Computed values

| Compound | Space group | Case | Functional | Result |
|---|---|---|---|---|
| InGa4NAs4 | R3m | - | vdW-DF | calculated band gap 0.00 eV |
| HfTaGaC | P-3m1 | biaxially strained by +0.5% in the (11-20) plane | PET-MAD-S 1.6 (machine-learned potential) | energy relative to the unstrained cell 0.692 meV/atom; mean in-plane stress, positive in tension 1.547 GPa |
| Ti3C2N | I4/mmm | cell parameters taken from Zr3C2N | LDA | density of states within about 0.2 eV of the Fermi level 0.356 states/eV per atom |
| Zn2Ga2O5 | R3m | biaxially strained by +3% in the (10-10) plane | HSE06 | calculated band gap 2.73 eV |